compound & symmetry & system & theory & remark & result \\
\hline
polar orthorhombic ZrO2 (space group 29) with cation-site Nd at 6.25% and compensating O vacancies on 1.56% of the O sublattice & - & clamped to the polar phase's (111) plane at -2% biaxial strain, in its own lowest orientation, one quasi-random Zr30Nd2O63 cell & PBEsol & not checked against measurements; 4f levels left out & computed VBM–CBM gap (counting any defect levels) 3.59 eV \\
titanium diboride (TiB2) & P6/mmm & chromium diffusion via vacancies, on Ti's site, paired with a vacancy of Ti & PBEsol on r2SCAN geometries & the same calculation in r2SCAN missed its lab check; may not be converged with the cell's size & activation energy of diffusion at a fixed vacancy concentration 5.45 eV \\
the reaction SiH3Cl* → SiH2Cl* + H* on Ru/Si-terminated CsCl-type RuSi(110) precovered with 6.2 CO per nm² & - & 0.97 nm² cell & harmonic transition-state theory on RPBE//rev-vdW-DF2 & it may split as it lands; the reactant is unbound in this method, so this means little & base-10 logarithm of the forward reaction rate constant in s⁻¹ at 200 °C 6.3; base-10 logarithm of the forward reaction rate constant in s⁻¹ at 300 °C 7.5; base-10 logarithm of the forward reaction rate constant in s⁻¹ at 400 °C 8.3 \\
amorphous In-Ga-Zn-O (In:Ga:Zn = 1:4:1) & - & Ga atom (bonded to 4 O; 3.12 Å from the defect) at an O vacancy holding one H (charge -1; as H on metal; the missing O was bonded to 1 In and 3 Ga; nearest metals Ga at 1.8 Å, Ga at 2.0 Å, In at 2.5 Å, Ga at 2.5 Å and Ga at 3.1 Å) & HSE06 on r2SCAN geometries & such values missed their lab check; a learned potential made the glass; metals trap two of the electrons, and in HSE06 such forms are almost never as stable as charge +1 & ⁷¹Ga NMR quadrupolar coupling parameter C_Q 16.3 MHz \\
uncovered (110) face of tantalum & - & C atom (bonded to O and Mo, and to 3 Ta of the surface; one of 4 alike) of intact adsorbed Mo(CO)6, coverage 0.81 per nm² & r2SCAN ΔSCF on r2SCAN+rVV10 geometries & not checked against measurements & C 1s core-level shift (work function of the adsorbate-free surface added) with respect to C bound to O and Mo in gaseous molybdenum hexacarbonyl -4.34 eV; initial-state part of the C 1s shift (relative to C bonded to O and Mo in gaseous hexacarbonylmolybdenum, after adding the adsorbate-free surface's work function) -0.82 eV; final-state (screening) part of the C 1s shift (relative to C bonded to O and Mo in gaseous hexacarbonylmolybdenum, after adding the adsorbate-free surface's work function) -3.52 eV \\
single In adatom on bare α-quartz SiO2(0001), closed by siloxane bridges & - & - & PBEsol & the same calculation in r2SCAN+rVV10 missed its lab check on metal adatoms & Ead, free-atom reference (negative for exothermic adsorption) -0.147 eV \\
β-Si3N4(0001), bare and reconstructed & - & one impact of a neutral 50 eV Ar atom, incident along the normal, on a line that passes 1.78 Å from N 0.8 Å below the top and 0.46 Å from Si 1.9 Å below the top, slab at 0 K, at the moment of the greatest force on the projectile & r2SCAN+rVV10 on r2SCAN geometries & not checked against measurements; one trajectory, not a mean & potential energy referenced to the undisturbed surface and a distant projectile 24.12 eV \\
hydroxylated α-Al2O3(1-102), with 4.1 terminal OH and 4.1 bridging OH per nm² & - & band of the Al-O stretch of O bonded to three Al and Hf (mixed with the Al-O stretch of OH bonded to Al; one mode per cell) at the reacting site after the step O-H* + HfCl4 → O-HfCl3* + HCl, 1.2 nm² cell & PBEsol & such values missed their lab check in r2SCAN+rVV10; the product may have lower forms; less sure, as it couples to atoms that were held & harmonic frequency 631 1/cm \\
the gas-phase dissociative ionization e⁻ + MoCl(NCMe)2 → MoCl(NCMe) + MeCN⁺ + 2 e⁻ & - & NCMe: acetonitrile & CCSD(T)//ωB97X-D3(BJ) & not checked against measurements; some of this molecule's thresholds have a large triples correction; a ground state's spin is unsure & thermochemical onset at 0 K 14.10 eV \\
NiCl adsorbed on Ni/Si-terminated NiSi(111) precovered with 6.9 Cl per nm² & - & 1.16 nm² cell & r2SCAN+rVV10//rev-vdW-DF2 & the same calculation in rev-vdW-DF2 missed its lab check on clean surfaces; the layer rearranges into a higher form than its reference, and a lower one may exist & formation energy relative to Ni(s), HCl(g) and H2(g) -0.87 eV; weakening of adsorption relative to the clean surface (positive if weaker) 1.19 eV \\
uncoated RuAl(110) substrate & - & ordered monolayer of the phosphonic acid C12H11O3P (R-PO(OH)2 → RPO3H* + ½ H2, R = biphenyl-4-yl), 3.99 molecules per nm², 2 per cell & rev-vdW-DF2 & this kind of calculation missed its lab check; r2SCAN+rVV10's magnetism here may be an artefact & ML thickness (top atom of uncoated substrate to top atom of film, leaving out H) 11.4 Å \\
the aqueous cleavage of the Si-O bond of Si(OH)2F-OSi(OH)3 (a cluster model of SiO2) by water & - & no further explicit waters, etchant at 1 mol/L, associative path & r2SCAN-D4/SMD//B3LYP-D4 & this method missed its lab check & complexation free energy at 25 °C (reactant complex minus separated reactants) -0.7 kJ/mol; Gibbs free energy of the first transition state (Si-O bond formation) relative to the separated reactants at 25 °C 40.8 kJ/mol; G_rel of the intermediate (adduct, 25 °C, separated reactants as reference) 36.5 kJ/mol; Gibbs energy of the Si–O cleavage/H-transfer transition state TS2 at 25 °C relative to the reactants at infinite separation 121.0 kJ/mol; Gibbs free energy change from the separated reactants to the product complex at 25 °C 24.5 kJ/mol \\
the reactant complex of the gas-phase oxidative addition Rh(CH2CHCH2)(CO) + H2S → RhH(CH2CHCH2)(SH)(CO) & - & singlet & ωB97X-D3(BJ) & - & distance between the S and H atoms whose bond is broken in the reaction 1.35 Å; S–H Mayer BO (bond cleaved in the reaction) 0.95; d(Rh–S) for the bond formed by the reaction 2.32 Å; Rh-S MBO (bond formed on reaction) 0.56; d(Rh–H) for the bond formed by the reaction 2.99 Å; Rh-H MBO (bond formed on reaction) 0.00 \\
BN & F-43m & S on N's site next to a vacancy of B, charge +1, spin 1/2, about Cs symmetry, nucleus: B with 3 N at 1.53 to 1.55 Å and 1 S at 1.88 Å, 3.1 Å from the atom with the most spin, mean of 2 alike & HSE06 & may be spin-contaminated; in a test radical the isotropic part was over 25% off the all-electron value & A(¹¹B) principal value (smallest in magnitude) 7.22 MHz; intermediate-magnitude principal value of the ¹¹B hyperfine tensor 9.17 MHz; ¹¹B hyperfine tensor eigenvalue of largest magnitude 21.6 MHz; core polarisation term of the ¹¹B isotropic HFCC -4.95 MHz \\
single copper adatom on Al(111) whose surface layer is a quarter Ta & - & - & transition-state theory on PBEsol with r2SCAN+rVV10's prefactor & not checked against measurements; the adatom is metastable, as it's lower once it enters or rearranges the surface; the added element's arrangement is assumed & site-to-site jump frequency per path along the easiest direction at 25 °C 2.2e+07 s⁻¹; site-to-site jump frequency per path along the easiest direction at 100 °C 2.1e+08 s⁻¹; site-to-site jump frequency per path along the easiest direction at 250 °C 2.8e+09 s⁻¹; site-to-site jump frequency per path along the easiest direction at 400 °C 1.2e+10 s⁻¹ \\
amorphous Ga-Zn oxide (Ga:Zn = 1:5) & - & O atom (neighbours Ga at 1.92 Å (which has 4 O), Zn at 1.97 Å (4 O), Zn at 2.05 Å (4 O), Zn at 2.13 Å (3 O); 2.51 Å from the defect) at an O vacancy holding one H (charge -1; as H on metal; the missing O was bonded to 1 Ga and 3 Zn; nearest metals Ga at 1.6 Å, Zn at 1.8 Å, Zn at 2.1 Å, Zn at 2.7 Å and Ga at 3.2 Å) & HSE06 on r2SCAN geometries & such values missed their lab check; a learned potential made the glass; metals trap two of the electrons, and in HSE06 such forms are almost never as stable as charge +1 & C_Q (e²qQ/h) of ¹⁷O -2.63 MHz; quadrupolar asymmetry 0.52 \\
the reaction SiH3Cl* → SiH2Cl* + H* on Si-terminated IrSi(011) (axes b < a < c) precovered with 10.2 F per nm² & - & 1.57 nm² cell & r2SCAN+rVV10//rev-vdW-DF2 & the same calculation in rev-vdW-DF2 missed its lab check on clean surfaces' barriers; the layer has a lower arrangement that the search missed; the saddle has no imaginary mode on a rigid slab; the surface itself rearranges; counts from the reactant's rearranged layer; the top may be too high, as its layer is in a higher form than the reactant's; the search may have missed a lower arrangement of the layer; may include a further rebuilding of the surface; DFT didn't follow the whole path; the clean surface's value is doubtful & change in apparent activation energy relative to the clean surface, both measured from the gas phase 0.02 eV \\
Si2H6* dissociation to SiH3SiH2* + H* on the Co/Si termination of CoSi(100), EtCp-precovered at 1.9 nm⁻² & - & 1.56 nm² cell & optB88-vdW//rev-vdW-DF2 & the same calculation in rev-vdW-DF2 missed its lab check on clean surfaces' barriers; the clean surface's value is doubtful; the clean surface's cell may differ in width & change in apparent activation energy relative to the clean surface, both measured from the gas phase -0.10 eV \\
O/Cu(111) at a coverage of 9.1 atoms/nm² & - & recoil ejection of CuO from the surface, kick along the outward normal to the group CuO as a whole with ligands that it shared with its neighbours, which has 6 Cu-Cu, 1 Cu-O and 2 O-Cu bonds to the surface and whose Cu lies 0.75 Å below the highest atom, 0.66 nm² cell at 0 K & PBEsol on r2SCAN geometries & the same calculation in r2SCAN missed its lab check on differences between elements' cohesive energies & neutral CuO removal energy at frozen geometry 7.81 eV \\
GaAl7N8 (gallium aluminum nitride) & Cm & strontium on the gallium site, an ordered alloy, in the growth that favours it most, with chemical potentials relative to the elements of -1.28 eV for Sr and -0.27 eV for Ga & r2SCAN with HSE06 band edges & not converged with the cell's size; not checked against measurements & defect formation energy of the -1 charge state for EF at the valence band edge 6.83 eV; midgap formation energy 4.22 eV \\
hafnium(IV) oxide (HfO2) & Pca2_1 & silicon on the hafnium site adjacent to fluorine on the oxygen site, charge +1, at a 3-fold site of O, C1 symmetry, local vibrational mode: the highest of 3 & r2SCAN & its lab check passed, but had no case like this & harmonic vibrational frequency 978 1/cm; harmonic frequency with the defect's ²⁸Si replaced by ³⁰Si 964 1/cm; harmonic vibrational frequency with ¹⁸O substituted for ¹⁶O at an O site 1.62 Å from the defect Si atom 961 1/cm \\
O-site N near the a-HfO2/a-In3GaZn2O8 interface & - & 6.4 Å into the amorphous In3GaZn2O8 from interface 1, at a site bonded to 1 Ga + 2 In + 1 Zn & r2SCAN & one site in one model; the glass itself may hold the carrier; includes a wider rearrangement of the stack; the same calculation in HSE06 missed its lab check & +2/-1 trap level above the valence band edge of amorphous In3GaZn2O8 0.90 eV \\
Si0.5Ge0.5(100)-2×1 with 1 ML of Cl (one on every dimer atom) & - & Al atom (in C4H10AlO; bonded to O and C, and to Cl of the surface) of reacted AlMe2(OiPr) (split into C4H10AlClO (with Cl from the slab, with no bond to the surface) and CH3 (on Ge)), coverage 0.82 per nm² & HSE06 ΔSCF on r2SCAN+rVV10 geometries & not checked against measurements; one random arrangement of the alloy; other products may be lower & Al 2p3/2 core-level shift relative to Al bonded to O and 2 C in gas-phase AlMe2(OiPr) 0.24 eV \\
amorphous In-Ga-Zn-O (In:Ga:Zn = 3:2:1) & - & O atom (of a hydroxyl; neighbours Ga at 1.86 Å (which has 5 O), Ga at 2.02 Å (5 O); H at 1.054 Å; 1.05 Å from the defect) at an O vacancy with two H 2.1 and 4.1 Å away (charge +2; as one H on metal and a hydroxyl; the missing O was bonded to 1 In and 2 Ga; the metals nearest to the vacant site are Ga at 2.4 Å, In at 2.5 Å, Ga at 2.6 Å, In at 3.2 Å and In at 3.3 Å) & HSE06 on r2SCAN geometries & such values missed their lab check; a learned potential made the glass; the sign means little, as η is near 1 & C_Q (e²qQ/h) of ¹⁷O 3.42 MHz; quadrupolar asymmetry 0.95 \\